First-principles data

We ran harmonic transition-state theory on optB88-vdW//rev-vdW-DF2 on bond scission in Ta(CH3OH)(CH3O)2(NH2)* to give Ta(CH3O)2(NH2)* and CH3OH* on the N-terminated ε-TaN(10-11) slab (remark: the same calculation in rev-vdW-DF2 missed its lab check on barriers) and found that its log10 of the forward rate constant in s⁻¹ at 200 °C is 12.0, its log10 of the forward rate constant in s⁻¹ at 300 °C is 12.6, its log10 of the forward rate constant in s⁻¹ at 400 °C is 13.1 and its log10 of the reverse rate coefficient in s⁻¹ per surface site at 300 °C, for unit coverages of the reacting species is 5.7.

We ran DD-PBE0 on HSE06 geometries on Zr at the Al position adjacent to Ca at the Al position in 2H-AlN (charge -1, spin 1/2, about Cs symmetry, nucleus: Al with 4 N at 1.87 to 1.92 Å, 3.0 Å from the atom with the most spin) (remark: the isotropic part lacks core polarization) and found that its a_iso(²⁷Al) is 33.7 MHz and its ²⁷Al anisotropic hyperfine constant b (A∥ = a + 2b) is 0.60 MHz.

We ran transition-state theory on HSE06-D3(BJ)//r²SCAN+rVV10 on the reaction CH3* + H* → CH4(g) (recombinative desorption) at two top atoms that face each other across a trough (In-CH3 and Sb-H) on InSb (110) surface, otherwise clean (in-plane supercell area 1.80 nm²) (remark: r2SCAN+rVV10 missed its lab check on barriers) and found that its log10 of the rate coefficient for crossing the barrier, in s⁻¹, at 300 °C is 4.2, its log10 of the rate coefficient for crossing the barrier, in s⁻¹, at 400 °C is 5.4 and its log10 of the rate coefficient for crossing the barrier, in s⁻¹, at 500 °C is 6.3.

When aqueous OH⁻ attack on the Si-H bond of Si(SiH3)2F-H, a cluster model of silicon, in the presence of N(CH3)4⁺ (1 M pre-complexed etchant, +3 explicit H2O, associative route) is calculated with B3LYP-D4/C-PCM (remark: this method missed its lab check), the ΔG(lower → upper point) at T = 25 °C using the barrier-determining pair from ωB97M-V is 44.8 kJ/mol.

We ran LAK on r²SCAN geometries on an O atom (bonded to 2 In and 1 Ga; 3.16 Å from the defect) at an O vacancy holding one H (charge +1; as H on metal; the missing O was bonded to 2 In and 2 Zn; nearest metals Zn at 1.9 Å, Zn at 1.9 Å, In at 2.1 Å, In at 2.5 Å and Zn at 3.7 Å) in a-In–Ga–Zn–O with cation ratio In:Ga:Zn = 3:1:1 (remark: such values missed their lab check; a learned potential made the glass) and found that its C_Q(¹⁷O) is 3.58 MHz.

We ran r²SCAN+rVV10 on the band of the bend of CH bonded to two C and Hf (mixed with the rock of CH3 bonded to N; the 3rd highest in wavenumber of 6 such; 2 modes per cell) at the reacting site after the step Si-H* + HfCp(NMe2)3 → Si-Hf(C5H5)(NMe2)2* + HNMe2 on Si(100)-(2×1) with the dangling bond of each dimer atom saturated by H (1.2 nm² per periodic cell) (remark: not checked against measurements; the product may have lower forms) and found that its IR intensity per cell with the field normal to the surface is 0.1 km/mol.

We ran r2SCAN on an ordered alloy with Nb on 1 of 16 Ru sites in Ru (P63/mmc) (neutral Ru15Nb cell of symmetry P-6m2) and found that its mean lattice parameter ⟨a⟩ (host-cell basis) is 2.717 angstrom and its mean cell parameter c, normalised to the host cell is 4.298 angstrom.

When the gas-phase protolysis SiBrI3 + HI → SiI4 + HBr is calculated with PW6B95-D3(BJ)//ωB97X-D3(BJ) (remark: the same calculation in ωB97M-V missed its lab check on activation energies), the 298 K activation enthalpy for the singlet channel measured from the separated-reactant asymptote is 157.8 kJ/mol.

We ran r²SCAN on r²SCAN+rVV10 geometries on one triplet O2 molecule in Sc2O3 glass (site of lowest insertion energy in one supercell, nearest atom of the unperturbed glass 2.32 Å from its center, tightest contact O–Sc 2.38 Å) (remark: not checked against measurements; a learned potential made the glass; the search can miss sites where the gas takes an electron or reacts; the gas is partly an ion, which semilocal DFT favours; some of the gas's spin passes to the glass) and found that its solution energy E_sol (gas-phase reference, negative = bound) is 0.90 eV.

We ran r2SCAN on an interstitial Cl atom in NbAl3 (I4/mmm, tetragonal) (lowest-energy site, Cl coordinated by 5 Al and 1 Nb, Cl from HCl with H2 as by-product) (remark: not checked against measurements) and found that its solution energy E_sol excluding zero-point energy is 6.16 eV and its dissolution energy including zero-point vibrational energy is 6.17 eV.

We ran r2SCAN on an In atom (bonded to 6 O; 3.93 Å from the defect) at interstitial H (charge -1; as H on metal; nearest metals In at 1.8 Å, In at 2.1 Å, In at 2.4 Å, Zn at 3.0 Å and Zn at 3.1 Å) in amorphous In-Zn oxide (In:Zn = 2:1) (remark: such values missed their lab check, which had only other elements; a learned potential made the glass; usually not the lowest form at this charge) and found that its indium-115 quadrupolar coupling C_Q is 106 MHz and its asymmetry ηQ of the quadrupole coupling tensor is 0.70.

When Os on Ga's site in CuAu-I ordered InGaAs2 (P-4m2) (an ordered alloy, in its lowest form at each charge) is calculated with r2SCAN (remark: not checked against measurements), the relaxation volume at charge +1, Fermi level at the top of the valence band is -1.5 Å³, the Ω_rel for q = +1 with EF at the conduction-band minimum is 13.8 Å³, the sensitivity of the defect formation energy to biaxial tensile strain in the (001) plane, charge state +1, electron chemical potential at the VBM is -21 meV/% and the slope of defect formation energy vs. tensile strain, uniaxial stress loading along tetragonal [100], charge +1, Fermi level at VBM is -10 meV/%.